Within rev-vdW-DF2, H2 on the (110) surface of molybdenum precovered with 8.9 chlorine atoms per nm² (1.12 nm² cell) is found to have a d_H–H of the adsorbed species of 0.75 Å. Within rev-vdW-DF2, H2 adsorbed on Ir(111) precovered with 7.8 CH per nm² (1.03 nm² cell) is found to have a d_H–H of the adsorbed species of 0.76 Å.